First-principles data

oxygen vacancy in amorphous In–Ga–Zn–O (In:Ga:Zn = 1:3:6) (structure 2, 154 atoms per cell) was studied in DD-PBE0 + transition-state theory with r2SCAN prefactors (remark: a learned potential made the glass; not checked against measurements; corrected for the glass's own relaxation), where its log₁₀(D / cm² s⁻¹) in charge state +2 at 100 °C equals -26.2, its log₁₀(D / cm² s⁻¹) in charge state +2 at 200 °C equals -20.6, its log₁₀(D / cm² s⁻¹) in charge state +2 at 300 °C equals -17.1 and its log₁₀(D / cm² s⁻¹) in charge state +2 at 400 °C equals -14.6.
Within r2SCAN, interstitial H next to interstitial H in monoclinic HfO2 (P21/c) (net spin 1 μB at charge -1 and 0 μB at charge -2, in a metastable form at charge -2) (remark: one charge is never the lowest (negative U); the pair isn't bound at some charges; such values missed their lab check) is found to have a Franck–Condon shift dFC in charge state -1, from the geometry of charge state -2 of 2.29 eV and a Franck–Condon shift dFC in charge state -2, from the geometry of charge state -1 of 1.95 eV.
The reaction GaCl2* → GaCl* + Cl* (decomposition of an adsorbed fragment; the group's Cl moves to a surface Si atom that is three or more bonds from its site, and its Ga atom bonds to a surface Si atom that is two bonds from its site) at the two atoms of one dimer (Si-GaCl2 and Si-Cl) on otherwise clean Si(001)-(2×1) surface (2.36 nm² simulation cell) was studied in r2SCAN+rVV10 (remark: a state with two lone dangling bonds may have a lower, spin-polarized form; the reference surface isn't in its lowest form), where its bond distance of the new Cl-Si bond in the product state equals 2.07 Å and its bond distance of the new Ga-Si bond in the product state equals 2.48 Å.
Within r2SCAN, an O atom (bonded to 2 In, 1 Ga and 1 Zn; 3.72 Å from the defect) at interstitial H (charge -1; as a hydroxyl; nearest metals Zn at 2.4 Å, In at 2.6 Å, Zn at 2.6 Å, In at 2.7 Å and Zn at 2.9 Å) in amorphous mixed oxide of indium, gallium and zinc in the atomic proportions 5:1:3 (remark: not checked against measurements; a learned potential made the glass; it may ionize in a larger cell; metals trap two of the electrons, and in HSE06 such forms are almost never as stable as charge +1; includes a lasting rearrangement of the glass; without the cell's charged background, about 0.2 eV higher per unit of positive charge; with the core hole its sign may differ) is found to have an O 1s BE shift (initial state only) vs. mean O BE of the defect-free film of 0.26 eV and an initial-state ΔBE(O 1s) vs. the same atom without the defect of 0.30 eV.
Within PBE0-D3(BJ)//ωB97X-D3(BJ), SbOF2⁺ formation from gas-phase SbOF3 (e⁻ + SbOF3 → SbOF2⁺ + F + 2e⁻) (remark: not checked against measurements; a ground state's spin is unsure) is found to have a thermochemical threshold at 0 K of 14.58 eV.
A Ga atom (bonded to 5 O at 1.89 to 2.02 Å) in amorphous Ga2O3 (pristine, quenched model 1) was studied in HSE06 on r2SCAN geometries (remark: such values missed their lab check; a learned potential made the glass), where its ⁷¹Ga quadrupolar coupling constant C_Q equals 18.9 MHz.
Within RPBE//rev-vdW-DF2, *C2H5 → *CH3CH + *H over W(110) (remark: not checked against measurements) is found to have a ΔE_rxn (species adsorbed separately) of -0.44 eV.
a •Al≡N3 center near the Si3N4 interface with polar Al0.25Ga0.75N surfaces (0.7 Å into the Al0.25Ga0.75N from interface 1, the metal face, (0001), of Al0.25Ga0.75N against Si3N4, total charge 0, reaction: Al-H + H′2 → Al-H′ + HH′) was studied in RPBE (remark: one path at one site in one model; not checked against measurements), where its IS energy vs. isolated neutral passivated site + H2(g) equals 1.18 eV and its E_final − [E(isolated neutral passivated site) + E(H2, gas)] equals 1.18 eV.
Within ωB97M-V//ωB97X-D3(BJ), the gas-phase dissociative electron attachment e⁻ + GaMe2(iBu) → GaMe2 + iBu⁻ (remark: not checked against measurements) is found to have a thermochemical threshold at 0 K of 3.04 eV.
An O atom (bonded to 3 In; to 3 In and 1 Zn without the defect; 3.92 Å from the defect) at an O vacancy holding two H (charge 0; as two H on metals; the missing O was bonded to 1 In, 1 Ga and 2 Zn; nearest metals Ga at 1.9 Å, Zn at 2.1 Å, Zn at 3.1 Å, In at 3.3 Å and In at 3.4 Å) in amorphous InGaZnO4 (cooled at 270 K/ps) was studied in LAK on r2SCAN geometries (remark: such values missed their lab check; a learned potential made the glass; includes a lasting rearrangement of the glass), where its ¹⁷O quadrupolar coupling constant C_Q equals 4.38 MHz.
Within LDA, polar orthorhombic (Pca21) Hf0.5Zr0.5O2 with Ce on 6.25% of the cation sites ((111) film at +3% biaxial strain, one quasi-random Hf15Zr15Ce2O64 cell, single domain, axis 1 the long one and 3 along the polarization as counted from fluorite) (remark: not checked against measurements) is found to have an elastic tensor component C44 of 76 GPa, an elastic tensor component C55 of 55 GPa and an elastic tensor component C66 of 97 GPa.
the gas-phase dissociative electron attachment e⁻ + Mo(NtBu)2(OH) → Mo(NtBu)(OH) + NtBu⁻ was studied in ωB97M-V//ωB97X-D3(BJ) (remark: not checked against measurements), where its thermochemical threshold at 0 K equals 4.07 eV.
the gas-phase dissociation RuCpCl(CO)2 → RuCpCl(CO) + CO was studied in PBE0-D3(BJ)//ωB97X-D3(BJ) (remark: not checked against measurements), where its bond dissociation energy at 0 K equals 1.70 eV.
a •O≡Hf3 center near the interface of a-HfO2 with single-layer WS2 (within non-crystalline HfO2, 1.5 Å from interface no. 2) was studied in HSE06+D3(BJ) (remark: one site in one model; a metastable level; the defect moves or rebonds away from this site; this method missed its lab check), where its ε(+1/0) − E_VBM (monolayer WS2) equals 0.37 eV, its transition level below conduction band of monolayer WS2 (+1/0) equals 1.69 eV, its thermodynamic transition level ε(+1/0) relative to the valence band maximum of amorphous HfO2 equals 1.71 eV and its trap level (+1/0) below EC of a-HfO2 equals 3.84 eV.
one Cl atom on free-standing pristine monolayer 1H-WS2 (where it lands) was studied in rev-vdW-DF2 on r2SCAN+rVV10 geometries, where its total spin moment Ms equals 1 Bohr magnetons.
Within r2SCAN, MnP-type NiSi with S substituted on Si sites at the (111) twin boundary (areal solute density 1/1.14 nm⁻²) (remark: not checked against measurements; the cut leaves faces that lie above the crystal's plain ones) is found to have a Rice-Wang embrittlement energy per solute atom, signed negative for embrittlers and positive for cohesion enhancers, solute at its lowest-energy site on either fracture surface of -1.80 eV, a solute-induced change in work of separation, with the solute at its most stable site on either fracture surface of -0.25 J m-2 and an E(solute at its most stable site on either fracture surface) − E(solute substituted in bulk NiSi) of -2.36 eV.